Formula & Symmetry & Case & Method & Remark & Result \\
\hline
amorphous silicon oxycarbide with 9% C and no H (modelled as Si42C10O64) & - & reaction Si-C + HBr → Si-Br + H-C of one molecule with one Si-C bond, mean over 3 typical bonds & PBE0-D3(BJ) on r2SCAN+rVV10 geometries & the same calculation in r2SCAN+rVV10 missed its lab check on reaction energies; the glass is a bond-switching model & energy of reaction from the separated gas molecule and glass, negative when energetically favored 1.12 eV \\
reactant-side complex (gas-phase ligand exchange, RuHCl(CO)3 + AlH3 → RuH2(CO)3 + AlH2Cl) & - & singlet state & PBE0-D3(BJ)//ωB97X-D3(BJ) & not checked against measurements & relative enthalpy ΔH at 298 K (isolated reactants taken as zero) -146.7 kJ/mol \\
transition state of the gas-phase silylation Ta((CH3)3CN)(N(CH3)2)3 + SiH2Cl2 → Ta((CH3)3CN)(N(CH3)2)2(SiHCl2) + HN(CH3)2 & - & via the spin-singlet route & ωB97X-D3(BJ) & - & d(H–N) of the forming bond 1.25 Å; Mayer's bond order for the nascent hydrogen-nitrogen bond 0.39 \\
bare Ir(111) & - & band of the antisymmetric N-C stretch of CH3 bonded to N (mixed with the rock of CH3 bonded to N; the higher in wavenumber of 2 such; 3 modes per cell) at the reacting site after the step Hf(NMe2)4 → Hf(NMe2)3* + NMe2*, 1.0 nm² cell & r2SCAN+rVV10 & not checked against measurements; the product may have lower forms & IIR per cell (E ⊥ surface) 5.5 km/mol \\
α-Al2O3 & R-3c & N on O's site next to Zr on Al's site, charge 0, atom: Al with 1 N at 1.84 Å and 5 O at 1.86 to 2.01 Å, 1.8 Å from the defect & r2SCAN ΔSCF & such values missed their lab check, which had only other elements & ΔEB(Al 2p) relative to the perfect crystal -0.56 eV; initial-state contribution to the Al 2p core-level shift relative to the perfect crystal -0.41 eV; final-state relaxation contribution to the Al 2p BE shift from the perfect-lattice value -0.15 eV \\
polar Pca2₁ phase of Hf0.25Zr0.75O2 with 3.12 cat.% Ge & - & zero stress, one Zr24Hf7GeO64 SQS supercell, coherent switching path through the t-phase & DFT-LDA & the same calculation in r2SCAN+rVV10 missed its lab check; real films switch at far lower fields & ideal coercive field from the steepest point of the switching energy profile, forward 10.4 MV/cm; theoretical intrinsic coercivity from the steepest slope of the polarization-reversal path, backward 9.7 MV/cm \\
amorphous In-Ga-Zn-O (In:Ga:Zn = 2:1:2) & - & O atom (bonded to 2 In and 2 Zn; 3.51 Å from the defect) at an O vacancy (charge 0; the missing O was bonded to 3 In and 1 Zn; nearest metals In at 1.7 Å, Zn at 1.8 Å, In at 2.1 Å, In at 2.6 Å and Zn at 3.5 Å) & HSE06 on r2SCAN geometries & such values missed their lab check; a learned potential made the glass & ¹⁷O quadrupole coupling C_Q (eQV_zz/h) 1.52 MHz \\
HfZrO4 & Pc & La on Hf's site next to interstitial H, polar orthorhombic phase, Hf and Zr in alternate (001) planes, charge 0 & r2SCAN meta-GGA & such values missed their lab check & initial-state O 1s core-level shift ΔEB with respect to the perfect crystal for the atom at 3.1 Å from the defect centre -0.04 eV; initial-state O 1s core-level shift ΔEB with respect to the perfect crystal for the atom at 3.2 Å from the defect centre -0.04 eV; oxygen 1s initial-state chemical shift in binding energy, referenced to the perfect lattice and averaged over the 2 atoms in the lower-valued of 2 distinct sets lying 3.5 Å from the centre of the defect -0.15 eV; initial-state O 1s core-level shift (CLS, binding-energy scale) from pristine bulk for one atom in the shell 3.5 Å from the defect center, higher in value of the shell's 2 site classes -0.02 eV; initial-state O 1s core-level shift ΔEB with respect to the perfect crystal for the atom at 4.7 Å from the defect centre 0.19 eV; initial-state O 1s core-level shift ΔEB with respect to the perfect crystal for the atom at 4.9 Å from the defect centre 0.20 eV \\
α-cristobalite SiO2(101) surface with 4.9 single silanol groups per nm² & - & band of the bend of OH bonded to Si (mixed with the Si-O stretch of OH bonded to Si; motion of the slab's own bonds; the lower in wavenumber of 2 such; one mode per cell) at the reacting site after the step O-SiMe3* + [AlMe2(OiPr)]2 → O-Al2Me3(OiPr)2* + SiMe4 (earlier: SiMe3(NMe2) binds at O-H and loses NMe2 as HNMe2), 1.6 nm² supercell & r2SCAN+rVV10 & not checked against measurements; the product may have lower forms & IIR per cell (E ⊥ surface) 2.9 km/mol \\
inward diffusion of F at the Si/Ti-terminated TiSi(210) surface & - & axes b < c < a, the most weakly bound atom of an adsorbed layer of 5.1 F atoms/nm² (5 per cell), with the others left on the surface, from its most stable site up to 2.15 Å deep to that 2.15 to 4.3 Å deep & r2SCAN+rVV10 + harmonic transition-state theory on rescaled rev-vdW-DF2 geometries and vibrations & not checked against measurements & log10 k (k in s⁻¹) at 200 °C -5.0; log10 k (k in s⁻¹) at 300 °C -1.9; log10 k (k in s⁻¹) at 400 °C 0.3 \\
diffusion of the interstitial B along the coincidence interface of tetragonal WSi2(110) with Ti-terminated TiN(111) & - & coincidence-site match of 4:9 surface cells, θ = 0.2°, TiN strain 1.2%, 0.4% & DFT (PBEsol) & the same calculation in r2SCAN missed its lab check; an idealized interface & [-111] migration barrier 2.42 eV; Em in the plane, perpendicular to [-111] 2.42 eV; excess migration barrier over bulk for the easiest direction 0.88 eV; migration barrier in the easiest direction minus the bulk's, plus the segregation energy -1.25 eV \\
hydroxylated monoclinic HfO2(-111), with 2.3 terminal OH, 2.3 bridging OH and 2.3 H2O per nm² & - & reaction O-H* + Ta(NMe2)5 → O-Ta(NMe2)4* + HNMe2 (first ligand exchange), 1.31 nm² cell & rev-vdW-DF2//r2SCAN+rVV10 & not checked against measurements & reactant adsorption energy (negative if bound) -0.73 eV; energy of reaction between isolated reactants and isolated products -0.39 eV; energy of reaction from isolated reactants to isolated products, at the best site identified -0.97 eV; energy of the adsorbed products relative to the separated reactants, before desorption -0.94 eV; energy required to desorb the gaseous product 0.55 eV \\